DFT results

- amorphous HfO2 bearing 6.7 surface OH per nm², one impact of a neutral 25 eV Ar atom, incidence along the surface normal, lateral distance 1.81 Å to the H atom 0.8 Å below the top and 1.95 Å to the O atom 1.2 Å below the top, slab temperature 0 K: r2SCAN molecular dynamics (remark: the total energy wasn't well conserved; one trajectory, not a mean; a learned potential made the glass) greatest recoil energy of any of the slab's O atoms 3.47 eV, greatest recoil energy of any of the slab's Hf atoms 2.49 eV, greatest recoil energy of any of the slab's H atoms 0.21 eV